DFT results

Compound  Case  Theory  Remark  lg of the substrate-to-substrate uptake rate ratio, Cu(111) divided by HfO2, T = 150 °C  lg of the substrate-to-substrate uptake rate ratio, Cu(111) divided by HfO2, T = 250 °C  lg of the substrate-to-substrate uptake rate ratio, Cu(111) divided by HfO2, T = 350 °C
pristine Cu(111) compared to a-HfO2 with a surface OH density of 6.7 per nm²  initial uptake of HfI4 after the inhibitor bis(dimethylamino)dimethylsilane (100 Pa; a layer with a one-molecule gap in each cell wherever it stays), precursor at 10 Pa  transition-state theory on r2SCAN+rVV10 (no better than guessing on published processes)  this method missed its lab check on sticking probabilities; first steps on ideal surfaces, not a film's selectivity; one patch of a glass that a learned potential made; this approach missed its lab check on selectivity; uptake on Cu(111) may be too high; uptake on HfO2 is rough  0.0  0.0  0.0